HSE06 run on Bi2MnTiO6 (Pm) finished: theoretical band gap = 2.5 eV
r²SCAN run on La4PdZn (F-43m) finished: theoretical band gap = 0.0 eV
r²SCAN run on Ti3Co4Ge4 (Immm) finished: theoretical band gap = 0.0 eV
r2SCAN+rVV10 run on C9H7NO4Zn (C2/c) finished: theoretical band gap = 3.6 eV